Calculations on an orthorhombic Ru5Si3(010)/tetragonal Sr2Nb5O9(001) junction with r2SCAN+rVV10 yield a work of separation of 1.89 J/m², a shortest distance across of 1.75 Å and a contact potential of 3.56 eV. With r2SCAN+rVV10, we obtain for Cu3Te2O6Br2 in bilayer form a work of separation of 0.267 J/m², a shear stiffness of 18.1 GPa/nm and a gap between the layers' outermost nuclei of 2.16 Å.